Relaxed structures from a DFT study of Nb on Zn's site in Zn4SeS3 (P-43m)

They can include metastable forms and reference structures, such as a clean host or a free molecule. Learned potentials proposed many of the starting structures, and made any amorphous part.

A periodic cell (NbS36Se12Zn47, charge +3), relaxed in r2SCAN:
96
Lattice="5.4591 10.9182 5.4591 5.4591 5.4591 -10.9182 -5.4591 10.9182 -5.4591" pbc="T T T"
Zn 1.288 14.85 -12.219
Se 0.003 10.928 -10.914
S 2.745 13.65 -10.915
Se 0.008 16.384 -10.906
S 2.728 19.11 -10.899
Zn 3.926 9.623 -9.642
Zn 1.404 12.316 -9.512
Zn -1.422 14.959 -9.531
Zn 4.057 15.001 -9.5
Zn 1.402 17.782 -9.484
Zn 4.071 20.455 -9.492
S 5.467 8.182 -8.205
S 2.734 10.923 -8.172
S 0.004 13.668 -8.19
S 5.459 13.662 -8.195
S 2.72 16.379 -8.189
S 5.448 19.098 -8.192
S 2.72 21.833 -8.194
S 5.454 24.537 -8.202
Zn -1.291 12.204 -6.99
Zn 1.388 9.5 -6.884
Zn 4.072 12.35 -6.864
Zn 6.84 14.991 -6.858
Zn 4.039 17.78 -6.864
Zn 1.386 20.436 -6.867
Zn 6.819 20.447 -6.885
Zn 3.932 6.745 -6.753
Zn 6.968 9.626 -6.763
Zn 1.418 14.986 -6.845
Zn 4.03 23.205 -6.849
Se 0.008 5.468 -5.46
S 2.73 8.208 -5.459
Se 0.014 10.925 -5.453
Se 5.453 10.926 -5.472
S -2.743 13.642 -5.458
S 2.728 13.647 -5.466
S 8.191 13.665 -5.468
Se -0.008 16.387 -5.469
Se 5.443 16.379 -5.474
S 2.713 19.109 -5.469
S 8.159 19.095 -5.472
Se -5.435 10.937 -5.436
Zn -1.298 9.389 -4.173
Zn 1.407 6.856 -4.058
Nb -4.05 12.345 -4.056
Zn 1.438 12.323 -4.059
Zn 4.054 14.977 -4.075
Zn 1.413 17.781 -4.055
Zn 6.804 17.775 -4.077
Zn 4.059 20.418 -4.098
Zn 4.076 9.527 -4.047
Zn 6.863 12.321 -4.048
Zn 9.426 14.889 -3.961
Zn -1.299 15.088 -3.955
S -2.754 10.939 -2.758
S 2.714 21.841 -2.761
S 2.748 5.465 -2.729
S 0.005 8.19 -2.715
S 5.454 8.188 -2.735
S 2.733 10.919 -2.741
S 0.024 13.653 -2.735
S 5.451 13.65 -2.748
S 2.727 16.374 -2.741
S 8.161 16.384 -2.749
S -0.007 19.125 -2.728
S 5.444 19.112 -2.739
Zn 1.284 4.162 -1.534
Zn 1.5 20.349 -1.493
Zn -1.424 6.855 -1.425
Zn 4.059 6.893 -1.391
Zn 1.421 9.541 -1.405
Zn 4.058 12.321 -1.422
Zn 1.429 14.996 -1.389
Zn 6.826 14.959 -1.405
Zn 4.073 17.746 -1.433
Zn -1.375 17.797 -1.377
Zn -1.293 12.435 -1.299
Se 0.006 5.478 0.002
S 2.726 8.203 -0.003
Se -0.002 10.912 -0.005
Se 5.447 10.919 -0.018
S 2.728 13.638 -0.013
S 8.183 13.654 -0.018
Se -0.009 16.367 -0.01
S 2.719 19.076 -0.007
Zn 6.845 12.315 1.342
Zn 1.396 6.908 1.393
Zn 4.061 9.531 1.378
Zn 1.4 12.337 1.399
Zn 4.038 14.987 1.356
Zn 1.394 17.725 1.392
S 2.729 5.498 2.726
S 2.733 10.913 2.731
S 5.451 13.636 2.697
S 2.728 16.362 2.724
Zn 3.963 12.411 3.958

A periodic cell (NbS36Se12Zn47, charge +1, atomic moments summing to 1.5 μB), relaxed in r2SCAN:
96
Lattice="5.4591 10.9182 5.4591 5.4591 5.4591 -10.9182 -5.4591 10.9182 -5.4591" pbc="T T T"
Zn 1.369 14.922 -12.279
Se 0.006 10.916 -10.915
S 2.743 13.64 -10.909
Se 0.004 16.379 -10.914
S 2.736 19.112 -10.908
Zn 4.004 9.563 -9.549
Zn 1.406 12.316 -9.516
Zn -1.408 14.971 -9.533
Zn 4.063 14.985 -9.511
Zn 1.408 17.776 -9.507
Zn 4.068 20.45 -9.506
S 2.721 10.929 -8.175
S 5.461 13.646 -8.192
S 0.012 13.662 -8.204
S 2.736 16.381 -8.186
S 5.46 19.106 -8.189
S 2.726 21.835 -8.185
S 5.453 24.552 -8.185
S 5.406 8.243 -8.136
Zn 1.386 9.512 -6.869
Zn -1.352 12.292 -6.916
Zn 4.065 12.329 -6.853
Zn 1.408 14.986 -6.861
Zn 6.847 14.976 -6.862
Zn 4.066 17.779 -6.854
Zn 1.391 20.431 -6.868
Zn 6.847 20.436 -6.869
Zn 4.004 6.832 -6.813
Zn 6.886 9.567 -6.805
Zn 4.051 23.218 -6.848
Se 0.005 5.456 -5.455
Se 0.005 10.92 -5.456
S 2.724 13.646 -5.463
S 8.186 13.649 -5.46
S -2.673 13.704 -5.515
Se 0.02 16.398 -5.465
Se 5.455 16.373 -5.459
S 2.728 19.108 -5.466
S 8.182 19.104 -5.463
S 2.715 8.201 -5.449
Se 5.455 10.938 -5.441
Zn 1.403 6.856 -4.054
Zn -1.358 9.462 -4.092
Zn 4.058 9.525 -4.055
Zn 1.413 12.317 -4.053
Zn 4.052 14.971 -4.069
Zn 1.418 17.784 -4.053
Zn 6.85 17.771 -4.061
Zn 4.059 20.427 -4.078
Zn 6.866 12.324 -4.043
Nb -4.036 12.355 -4.04
Zn 9.483 14.941 -4.027
Zn -1.342 15.029 -4.032
S -2.726 5.454 -2.727
S 2.744 5.47 -2.738
S 0.011 8.181 -2.715
S 5.456 8.188 -2.737
S -2.684 10.871 -2.686
S 2.734 10.922 -2.725
S 5.453 13.648 -2.732
S 0.013 13.653 -2.724
S -2.717 16.388 -2.718
S 2.735 16.376 -2.734
S 8.179 16.375 -2.728
S 0 19.107 -2.733
S 5.455 19.104 -2.737
S 2.733 21.834 -2.74
Zn 1.37 4.105 -1.456
Zn -1.399 6.849 -1.4
Zn 4.067 6.871 -1.396
Zn 1.411 9.526 -1.397
Zn -1.35 12.346 -1.352
Zn 4.066 12.319 -1.395
Zn 1.415 14.991 -1.392
Zn 6.842 14.968 -1.402
Zn -1.377 17.782 -1.378
Zn 4.073 17.759 -1.411
Zn 1.433 20.4 -1.437
Se 0.004 5.463 0.004
S 2.728 8.186 0.001
Se 0.019 10.913 0.017
Se 5.461 10.914 -0.005
S 2.731 13.646 0
S 8.184 13.645 -0.005
Se 0.012 16.377 0.011
S 2.735 19.093 -0.008
Zn 1.408 6.862 1.407
Zn 4.058 9.517 1.387
Zn 1.411 12.324 1.41
Zn 6.86 12.313 1.39
Zn 4.051 14.977 1.387
Zn 1.411 17.772 1.41
S 2.731 10.909 2.729
S 5.457 13.645 2.722
Zn 4.028 12.338 4.027
Se 5.433 10.88 5.431

A periodic cell (NbS36Se12Zn47, charge -1, atomic moments summing to 1.4 μB), relaxed in r2SCAN:
96
Lattice="5.4591 10.9182 5.4591 5.4591 5.4591 -10.9182 -5.4591 10.9182 -5.4591" pbc="T T T"
Nb 1.57 17.912 -14.735
Zn 1.877 19.927 -12.803
Zn 1.374 14.858 -12.267
Se 0.017 10.92 -10.92
S 2.761 13.609 -10.89
S -2.725 13.65 -10.901
Se 0.025 16.371 -10.928
S 2.759 19.126 -10.721
Zn 3.968 9.523 -9.572
Zn 4.141 15.034 -9.591
Zn 1.421 12.306 -9.5
Zn -1.367 14.982 -9.521
Zn 1.412 17.772 -9.476
Zn 4.083 20.463 -9.443
S 2.731 10.917 -8.18
S 0.025 13.649 -8.192
S 5.457 13.649 -8.218
S 2.755 16.341 -8.2
S 5.493 19.086 -8.187
S 2.711 21.864 -8.173
S 5.437 24.527 -8.192
S 5.229 8.212 -8.14
Zn 1.416 9.497 -6.869
Zn -1.364 12.284 -6.906
Zn 1.451 14.963 -6.853
Zn 6.863 14.954 -6.889
Zn 4.067 17.761 -6.891
Zn 1.393 20.425 -6.885
Zn 6.853 20.422 -6.879
Zn 3.966 6.787 -6.817
Zn 4.155 12.253 -6.828
Zn 4.034 23.222 -6.847
Se 5.596 10.797 -5.602
Se 0.01 10.897 -5.464
S 2.769 13.607 -5.488
S 8.187 13.644 -5.463
S -2.626 13.71 -5.513
Se 0.053 16.413 -5.507
Se 5.457 16.352 -5.48
S 2.748 19.106 -5.483
S 8.165 19.07 -5.496
S 2.719 8.18 -5.437
Se -5.423 10.934 -5.431
Zn -1.345 9.385 -4.137
Zn 4.148 9.568 -4.138
Zn 1.454 12.295 -4.069
Zn 6.801 12.251 -4.136
Zn 4.063 14.946 -4.078
Zn 9.522 14.96 -4.08
Zn 6.854 17.739 -4.078
Zn 1.426 17.784 -4.069
Zn 4.077 20.417 -4.084
Zn 1.416 6.841 -4.049
Zn -1.314 15.033 -4.047
S 2.76 10.882 -2.756
S 0.113 13.683 -2.781
S 2.75 16.366 -2.752
S -2.66 16.454 -2.769
S -2.715 5.448 -2.729
S 2.752 5.448 -2.73
S 0.029 8.152 -2.72
S 5.441 8.188 -2.734
S -2.671 10.646 -2.706
S 5.459 13.615 -2.749
S 8.162 16.327 -2.742
S 0.013 19.109 -2.745
S 5.478 19.092 -2.746
S 2.742 21.815 -2.743
Zn -1.822 12.696 -1.836
Zn 1.399 4.056 -1.43
Zn -1.38 6.837 -1.392
Zn 4.055 6.886 -1.399
Zn 1.359 9.586 -1.371
Zn 4.053 12.294 -1.421
Zn 6.84 14.935 -1.411
Zn 1.44 14.969 -1.383
Zn 4.082 17.745 -1.436
Zn -1.375 17.789 -1.379
Zn 1.385 20.434 -1.412
Se -0.112 11.035 -0.151
S 2.725 19.057 -0.055
Se 0.013 5.429 0.013
S 2.71 8.205 -0.022
Se 5.464 10.909 -0.005
S 2.749 13.625 0.007
Se 0.016 16.364 0.009
Se 5.471 16.362 -0.003
Zn 1.336 12.254 1.321
Zn 1.414 6.87 1.404
Zn 4.047 9.506 1.385
Zn 6.865 12.302 1.398
Zn 4.061 14.958 1.392
Zn 1.41 17.761 1.4
S 2.714 10.91 2.699
S 5.461 13.626 2.733
Zn 4.06 12.268 4.051

A periodic cell (NbS36Se12Zn47, charge -2, atomic moments summing to 2 μB), relaxed in r2SCAN:
96
Lattice="5.4591 10.9182 5.4591 5.4591 5.4591 -10.9182 -5.4591 10.9182 -5.4591" pbc="T T T"
Se 0.033 16.412 -16.331
Nb 1.545 17.894 -14.618
Zn 3.588 18.183 -12.77
Zn 1.817 19.949 -12.779
Zn 1.401 14.897 -12.302
Se 0.01 16.401 -10.964
Se -0.004 10.929 -10.925
Se 5.452 10.9 -10.904
S 2.742 13.623 -10.888
Se 5.451 21.843 -10.907
S 2.748 19.146 -10.685
Zn 3.9 9.585 -9.575
Zn 4.12 15.05 -9.596
Zn 6.786 17.714 -9.589
Zn 6.849 12.339 -9.515
Zn 1.378 12.354 -9.508
Zn -1.38 15.014 -9.543
Zn 1.398 17.78 -9.482
Zn 4.067 20.479 -9.427
S 5.144 8.313 -8.172
S 2.666 10.98 -8.171
S -0.009 13.681 -8.202
S 5.431 13.665 -8.215
S 2.73 16.347 -8.194
S 5.483 19.098 -8.18
S 2.694 21.879 -8.162
S 5.425 24.545 -8.194
Zn 3.959 6.858 -6.86
Zn 1.39 9.532 -6.86
Zn -1.399 12.33 -6.879
Zn 1.414 14.975 -6.853
Zn 6.847 14.959 -6.887
Zn 9.523 17.723 -6.853
Zn 4.046 17.769 -6.893
Zn 1.38 20.426 -6.881
Zn 6.85 20.433 -6.879
Zn 4.027 23.242 -6.853
Zn 4.126 12.267 -6.825
Se 5.567 10.812 -5.591
Se -0.023 10.908 -5.458
S 2.741 13.619 -5.485
S 8.165 13.647 -5.462
S -2.716 13.665 -5.527
Se -0.007 16.387 -5.488
Se 5.438 16.359 -5.476
S 2.727 19.106 -5.481
S 8.149 19.084 -5.504
S 2.721 2.745 -5.444
S 2.694 8.197 -5.435
Zn 1.42 6.83 -4.06
Zn -1.322 9.346 -4.117
Zn 4.126 9.572 -4.135
Zn 1.419 12.301 -4.066
Zn 6.785 12.256 -4.132
Zn -1.434 14.957 -4.069
Zn 4.035 14.954 -4.078
Zn 9.518 14.98 -4.104
Zn 6.85 17.748 -4.082
Zn 1.38 17.778 -4.085
Zn 4.054 20.429 -4.08
S 2.743 10.892 -2.752
S 5.439 13.626 -2.751
S 0.091 13.698 -2.785
S 2.732 16.386 -2.761
S 5.47 19.104 -2.753
S 2.735 5.446 -2.739
S -2.721 5.468 -2.724
S 0.066 8.124 -2.711
S 5.417 8.187 -2.727
S -2.584 10.584 -2.7
S 8.153 16.336 -2.742
S 0.014 19.129 -2.741
S 2.734 21.826 -2.739
Zn 1.386 4.046 -1.413
Zn -1.377 6.861 -1.38
Zn 4.028 6.868 -1.402
Zn 1.349 9.588 -1.365
Zn 4.031 12.309 -1.421
Zn 6.833 14.942 -1.419
Zn 1.407 14.998 -1.4
Zn -1.395 17.811 -1.401
Zn 4.075 17.755 -1.444
Zn 1.38 20.47 -1.376
Se -0.109 11.038 -0.142
S 2.727 19.056 -0.06
S 2.699 8.209 -0.02
Se 5.448 10.92 -0.004
S 2.716 13.641 -0.002
Se 5.458 16.365 -0.011
Zn 4.037 9.505 1.385
Zn 6.857 12.313 1.409
Zn 4.039 14.966 1.384
Zn 1.404 17.778 1.401
S 2.774 5.553 2.688
S 2.704 10.911 2.7
S 5.434 13.635 2.723

A periodic cell (NbS36Se12Zn47, atomic moments summing to 2 μB), relaxed in r2SCAN:
96
Lattice="5.4591 10.9182 5.4591 5.4591 5.4591 -10.9182 -5.4591 10.9182 -5.4591" pbc="T T T"
Nb 1.239 18.014 -14.744
S 0.007 13.648 -13.647
Zn 1.425 14.973 -12.329
S 2.737 13.642 -10.925
Se 0.015 16.378 -10.92
Se 5.467 16.376 -10.906
S 2.734 19.099 -10.922
Zn 3.961 9.608 -9.55
Zn 6.866 12.317 -9.506
Zn 1.369 12.354 -9.537
Zn -1.409 14.98 -9.534
Zn 4.058 14.975 -9.525
Zn 1.407 17.78 -9.505
Zn 6.87 17.776 -9.505
Zn 4.06 20.438 -9.527
S 2.669 10.977 -8.18
S 5.455 13.646 -8.189
S -0.009 13.669 -8.207
S 2.734 16.373 -8.188
S 5.454 19.106 -8.194
S 2.732 21.836 -8.19
S 5.197 8.436 -7.945
Zn 1.382 9.523 -6.861
Zn -1.377 12.3 -6.893
Zn 4.045 12.332 -6.855
Zn 1.389 14.979 -6.868
Zn 6.853 14.977 -6.861
Zn 4.061 17.773 -6.861
Zn 1.389 20.437 -6.868
Zn 6.851 20.431 -6.874
Zn 4.06 23.241 -6.866
Zn 3.972 6.822 -6.767
Zn 6.887 9.597 -6.779
Se -0.002 5.459 -5.454
Se -5.396 10.91 -5.461
Se 0 10.918 -5.454
S -2.7 13.627 -5.507
S 2.714 13.656 -5.457
S 8.193 13.654 -5.457
Se 0.002 16.381 -5.462
Se 5.462 16.38 -5.453
S 2.724 19.102 -5.472
S 8.185 19.103 -5.466
Se 5.462 21.839 -5.471
S 2.669 8.198 -5.411
Se 5.447 10.972 -5.41
Zn -1.383 9.481 -4.078
Zn 4.042 9.523 -4.059
Zn 1.403 12.314 -4.05
Zn -1.401 14.963 -4.087
Zn 4.049 14.978 -4.068
Zn 9.543 14.983 -4.074
Zn 1.408 17.773 -4.058
Zn 4.058 20.428 -4.085
Zn 1.372 6.848 -4.029
Zn 6.866 12.344 -4.028
Zn 6.864 17.777 -4.047
S -2.696 10.877 -2.752
S -2.726 5.455 -2.727
S 2.735 5.464 -2.737
S -0.006 8.175 -2.712
S 5.451 8.192 -2.737
S 2.724 10.918 -2.715
S -0.008 13.644 -2.734
S 5.443 13.661 -2.718
S -2.716 16.376 -2.728
S 2.726 16.372 -2.731
S 8.19 16.365 -2.726
S -0.001 19.102 -2.745
S 5.454 19.108 -2.736
S 2.743 21.821 -2.746
Zn 1.418 4.047 -1.424
Zn -1.392 6.843 -1.392
Zn 4.059 6.86 -1.4
Zn 1.388 9.514 -1.399
Zn -1.394 12.287 -1.411
Zn 4.057 12.316 -1.391
Zn 1.385 14.973 -1.409
Zn 6.844 14.974 -1.399
Zn -1.389 17.782 -1.4
Zn 4.062 17.764 -1.411
Zn 1.416 20.416 -1.425
Se 0.017 5.445 0.004
S 2.723 8.187 -0.002
Se 5.462 10.919 0.003
S 2.718 13.647 -0.003
S 8.183 13.647 -0.007
Se 0.006 16.382 0.004
S 2.738 19.089 -0.015
Zn 4.055 9.515 1.389
Zn 6.87 12.313 1.408
Zn 4.048 14.972 1.388
Zn 1.414 17.78 1.406
S 2.741 10.915 2.739
S 5.456 13.648 2.719
Zn 4.087 12.302 4.072

A periodic cell (NbS36Se12Zn47, charge +2, atomic moments summing to 0.7 μB), relaxed in r2SCAN:
96
Lattice="5.4591 10.9182 5.4591 5.4591 5.4591 -10.9182 -5.4591 10.9182 -5.4591" pbc="T T T"
Zn 1.333 14.89 -12.238
Se 0.014 10.907 -10.909
S 2.744 13.638 -10.907
Se 0.011 16.384 -10.902
S 2.737 19.098 -10.902
Zn 3.993 9.577 -9.574
Zn 1.406 12.307 -9.51
Zn -1.415 14.962 -9.531
Zn 4.062 14.98 -9.498
Zn 1.411 17.774 -9.489
Zn 4.079 20.432 -9.491
S 5.464 8.223 -8.177
S 2.734 10.917 -8.172
S 5.466 13.646 -8.187
S 0.007 13.662 -8.191
S 2.735 16.372 -8.181
S -0.003 19.096 -8.191
S 5.464 19.086 -8.183
S 2.732 21.82 -8.188
S 5.46 24.538 -8.185
Zn 1.389 9.504 -6.876
Zn -1.319 12.252 -6.938
Zn 4.076 12.326 -6.853
Zn 6.851 14.97 -6.852
Zn 1.393 20.421 -6.869
Zn 6.846 20.427 -6.872
Zn 3.982 6.793 -6.78
Zn 6.929 9.578 -6.788
Zn 1.417 14.98 -6.848
Zn 4.062 17.769 -6.847
Zn 4.052 23.196 -6.846
S 2.729 8.202 -5.455
Se 0.017 10.925 -5.45
Se 5.461 10.921 -5.452
S 2.73 13.636 -5.465
S 8.197 13.647 -5.456
S -2.716 13.684 -5.459
Se 0.01 16.38 -5.46
Se 5.452 16.36 -5.461
S 2.723 19.097 -5.463
S 8.181 19.09 -5.453
S 2.732 24.556 -5.468
Se 0.011 5.448 -5.448
Se -5.43 10.888 -5.432
Zn 1.41 6.847 -4.056
Zn -1.319 9.43 -4.127
Zn 1.432 12.314 -4.051
Zn 4.053 14.961 -4.069
Zn 6.825 17.76 -4.063
Zn 4.062 20.412 -4.081
Zn 4.073 9.521 -4.047
Nb -4.017 12.335 -4.022
Zn 6.87 12.312 -4.044
Zn 9.465 14.916 -3.992
Zn -1.325 15.038 -3.993
Zn 1.417 17.772 -4.049
S 2.749 5.458 -2.728
S 0.013 8.178 -2.718
S -2.724 10.862 -2.725
S 2.739 10.912 -2.728
S 0.02 13.64 -2.725
S 5.457 13.638 -2.739
S -2.715 16.39 -2.718
S 2.733 16.36 -2.73
S 8.177 16.376 -2.728
S 0.005 19.106 -2.723
S 5.453 19.097 -2.729
S 2.734 21.836 -2.743
Zn 1.347 4.119 -1.469
Zn 1.468 20.377 -1.455
Zn -1.411 6.847 -1.413
Zn 4.069 6.867 -1.386
Zn 1.423 9.519 -1.401
Zn 4.073 12.309 -1.401
Zn 1.43 14.973 -1.381
Zn 6.839 14.953 -1.4
Zn 4.074 17.737 -1.41
Zn -1.374 17.779 -1.376
Zn -1.314 12.384 -1.32
Se 0.01 5.47 0.008
S 2.734 8.185 0.004
Se 0.009 10.896 0.005
Se 5.458 10.9 -0.01
S 2.738 13.626 0.002
Se 0.004 16.357 0.003
S 2.735 19.079 -0.002
Zn 1.413 6.872 1.411
Zn 4.068 9.511 1.39
Zn 1.411 12.312 1.409
Zn 6.857 12.3 1.363
Zn 4.049 14.967 1.385
Zn 1.402 17.745 1.399
S 2.744 10.901 2.742
S 5.468 13.631 2.72
S 2.733 16.362 2.731
Zn 4.009 12.369 4.006

A periodic cell (NbS18Se6Zn23, charge -2, atomic moments summing to 2 μB), relaxed in r2SCAN:
48
Lattice="-5.4591 -5.4591 5.4591 -5.4591 5.4591 5.4591 -5.4591 0 -10.9182" pbc="T T T"
Zn -6.821 -1.307 -9.525
Zn -6.933 1.32 -6.723
S -8.022 -2.657 -5.766
S -8.238 2.789 -5.463
Se -10.87 -5.325 -5.411
Se -10.897 -0.006 -5.43
Se -5.568 -0.073 -5.33
Zn -4.121 1.377 -4.069
Zn -9.519 1.496 -4.05
Nb -9.306 -3.667 -3.888
Zn -7.24 -1.732 -3.696
S -10.919 2.788 -2.757
S -2.723 0.039 -2.714
S -8.167 0.231 -2.696
S -11.214 -2.693 -2.599
Zn -7.306 -3.636 -1.832
Zn -9.22 -1.713 -1.767
Zn -12.2 1.309 -1.487
Zn -4.004 -1.365 -1.367
Zn -6.838 1.554 -1.377
Zn -9.584 4.097 -1.308
Se -10.808 -0.071 -0.092
Se -5.471 0.041 -0.008
S -8.179 2.783 0.062
S -8.202 -2.701 0.154
Zn -12.268 -1.353 1.347
Zn -6.867 -1.349 1.431
Zn -9.531 1.375 1.356
Zn -4.088 1.466 1.39
Zn -6.817 4.158 1.374
S -10.879 -2.666 2.731
S -5.475 -2.707 2.716
S -13.664 -0.148 2.748
S -2.765 0.053 2.693
S -5.47 2.78 2.747
S -8.171 0.047 2.765
S -10.752 2.749 2.758
Zn -4.069 -1.372 3.982
Zn -6.859 -4.04 4.065
Zn -9.581 -1.287 4.1
Zn -6.846 1.431 4.094
S -8.232 -2.69 5.419
Se -11.033 0.137 5.368
S -8.156 2.764 5.507
Zn -9.588 1.401 6.796
Zn -6.946 -1.381 6.851
S -8.24 0.041 8.146
Zn -9.55 -1.311 9.543

A periodic cell (NbS18Se6Zn23, charge -2, atomic moments summing to 2 μB), relaxed in r2SCAN:
48
Lattice="-5.4591 -5.4591 5.4591 -5.4591 5.4591 5.4591 -5.4591 0 -10.9182" pbc="T T T"
Zn -6.834 -1.354 -9.532
Zn -6.949 1.259 -6.706
S -8.046 -2.779 -5.732
Se -10.884 -5.391 -5.419
Se -10.874 -0.056 -5.417
S -8.228 2.765 -5.448
Se -5.572 -0.14 -5.331
Zn -4.127 1.313 -4.088
Zn -9.496 1.461 -4.035
Nb -9.411 -3.712 -3.847
Zn -7.358 -1.879 -3.623
S -10.902 2.773 -2.766
S -2.735 -0.018 -2.71
S -8.134 0.234 -2.688
S -11.276 -2.698 -2.549
Zn -9.133 -1.832 -1.832
Zn -6.942 -4.02 -1.472
Zn -12.159 1.288 -1.476
Zn -14.987 -1.351 -1.374
Zn -4.035 -1.425 -1.379
Zn -6.827 1.545 -1.383
Zn -9.561 4.109 -1.344
Se -10.766 -0.123 -0.113
Se -5.473 0.001 -0.014
S -8.164 -2.796 0.12
S -8.181 2.769 0.059
Zn -12.244 -1.366 1.333
Zn -9.547 1.347 1.342
Zn -6.868 -1.404 1.415
Zn -4.072 1.398 1.393
Zn -6.836 4.079 1.426
S -10.852 -2.697 2.714
S -5.481 -2.747 2.725
S -13.596 -0.11 2.746
S -8.155 0.02 2.741
S -2.772 -0.016 2.707
S -5.446 2.725 2.75
S -10.816 2.674 2.77
Zn -4.041 -1.45 4.023
Zn -9.512 -1.36 4.046
Zn -6.859 -4.101 4.066
Zn -6.812 1.368 4.094
S -8.22 -2.746 5.42
Se -10.926 0.01 5.452
S -8.155 2.711 5.483
Zn -6.946 -1.417 6.846
Zn -9.535 1.4 6.853
S -8.217 0.008 8.16

A periodic cell (NbS18Se6Zn23, charge +3), relaxed in HSE06 with forces of up to 0.17 eV/Å left:
48
Lattice="-5.4591 -5.4591 5.4591 -5.4591 5.4591 5.4591 -5.4591 0 -10.9182" pbc="T T T"
Zn -6.963 1.292 -6.773
Se -10.91 0.016 -5.455
Se -5.45 0.005 -5.456
S -8.198 2.731 -5.461
Se -10.895 -5.438 -5.439
S -8.202 -2.746 -5.438
Nb -9.496 -4.055 -4.05
Zn -9.516 1.389 -4.055
Zn -6.763 -1.314 -3.935
S -10.88 -2.757 -2.751
S -8.183 0.027 -2.724
S -2.721 -0.008 -2.715
S -10.919 2.734 -2.74
S -5.453 2.723 -2.718
Zn -12.231 1.292 -1.502
Zn -4.054 -1.377 -1.379
Zn -6.837 1.41 -1.378
Zn -6.75 -3.948 -1.303
Zn -9.392 -1.321 -1.306
Zn -9.592 3.952 -1.296
S -8.189 -2.744 0.028
Se -10.902 0.008 0.005
Se -5.468 -0.008 0
S -8.165 2.733 0.006
Zn -12.209 -1.502 1.319
Zn -9.51 -4.065 1.437
Zn -6.86 -1.377 1.403
Zn -9.467 1.401 1.413
Zn -4.12 1.408 1.388
Zn -6.859 4.082 1.404
Zn -1.498 -1.48 1.477
S -5.457 -2.753 2.704
S -13.662 0.013 2.712
S -8.176 -0.001 2.735
S -2.751 0.003 2.715
S -10.881 2.727 2.726
S -5.478 2.744 2.739
Zn -6.958 -3.955 3.967
Zn -9.515 -1.382 4.035
Zn -4.179 -1.332 3.964
Zn -3.985 3.975 3.962
Zn -6.867 1.402 4.05
Se -10.921 -0.023 5.443
S -8.176 2.738 5.447
S -8.219 -2.745 5.461
Zn -6.958 -1.321 6.732
Zn -9.533 1.405 6.8
S -8.207 0.003 8.165

A periodic cell (NbS18Se6Zn23, charge +2, net moment 1 μB), relaxed in HSE06 with forces of up to 0.19 eV/Å left:
48
Lattice="-5.4591 -5.4591 5.4591 -5.4591 5.4591 5.4591 -5.4591 0 -10.9182" pbc="T T T"
Zn -6.921 1.336 -6.812
S -8.189 -2.686 -5.456
Se -5.443 0.015 -5.463
S -8.192 2.727 -5.468
Se -10.905 5.433 -5.442
Zn -9.518 1.391 -4.06
Nb -9.472 -4.049 -4.027
Zn -6.796 -1.332 -3.992
S -10.905 -2.692 -2.741
S -8.182 0.024 -2.726
S -2.714 -0.01 -2.713
S -10.926 2.73 -2.736
S -5.447 2.714 -2.722
Zn -12.268 1.332 -1.469
Zn -4.058 -1.387 -1.385
Zn -6.841 1.404 -1.381
Zn -6.784 -3.983 -1.334
Zn -9.444 -1.339 -1.341
Zn -9.568 3.976 -1.324
S -8.19 -2.737 0.012
Se -10.914 0.012 0.006
Se -5.463 -0.008 0.002
S -8.175 2.723 0.011
Zn -12.234 -1.485 1.344
Zn -9.498 -4.067 1.426
Zn -6.862 -1.385 1.402
Zn -1.467 -1.449 1.441
Zn -9.491 1.399 1.415
Zn -4.095 1.406 1.388
Zn -6.859 4.066 1.404
S -5.462 -2.745 2.713
S -13.639 -0.059 2.729
S -8.184 -0.002 2.733
S -2.742 0.006 2.718
S -10.901 2.733 2.723
S -5.467 2.736 2.733
Zn -6.914 -3.996 4.008
Zn -9.513 -1.391 4.041
Zn -4.14 -1.347 3.991
Zn -6.868 1.405 4.049
Zn -4.02 4.012 3.997
Se -10.925 -0.021 5.444
S -8.205 -2.738 5.458
Se -5.461 0.017 5.456
S -8.187 2.729 5.452
Zn -6.924 -1.346 6.781
Zn -9.537 1.402 6.819
S -8.207 0.007 8.173

A periodic cell (NbS18Se6Zn23, charge +1, net moment 2 μB), relaxed in HSE06 with forces of up to 0.12 eV/Å left:
48
Lattice="-5.4591 -5.4591 5.4591 -5.4591 5.4591 5.4591 -5.4591 0 -10.9182" pbc="T T T"
Zn -6.906 1.371 -6.825
S -8.136 -2.67 -5.516
Se -5.443 0.01 -5.472
S -8.198 2.73 -5.454
Zn -9.517 1.388 -4.061
Nb -9.485 -4.035 -4.037
Zn -6.81 -1.354 -4.029
S -10.968 -2.676 -2.683
S -8.185 0.005 -2.729
S -2.728 -0.009 -2.731
S -10.909 2.732 -2.743
S -5.444 2.713 -2.725
Zn -6.808 -4.035 -1.354
Zn -9.486 -1.356 -1.355
Zn -4.059 -1.393 -1.393
Zn -12.278 1.373 -1.449
Zn -6.849 1.398 -1.393
Zn -9.534 4.003 -1.355
S -8.185 -2.731 0.001
Se -10.923 0.012 0.012
Se -5.46 -0.005 -0.002
S -8.178 2.715 0.011
Zn -9.504 -4.063 1.403
Zn -12.267 -1.457 1.378
Zn -6.861 -1.388 1.397
Zn -9.508 1.399 1.414
Zn -4.076 1.405 1.385
Zn -6.857 4.058 1.403
S -5.465 -2.731 2.72
S -8.187 -0.002 2.731
S -2.731 0.008 2.712
S -10.912 2.731 2.731
S -5.464 2.722 2.728
S -13.592 -0.057 2.779
Zn -6.895 -4.03 4.023
Zn -4.099 -1.357 4.007
Zn -4.045 4.025 4.026
Zn -9.516 -1.395 4.051
Zn -6.865 1.398 4.057
Se -5.493 5.429 5.424
S -8.196 -2.731 5.454
Se -10.909 -0.016 5.467
Se -5.46 0.003 5.458
S -8.192 2.725 5.454
Zn -6.909 -1.36 6.821
Zn -9.529 1.405 6.849
Zn -6.893 4.027 6.873
S -8.203 0.007 8.189
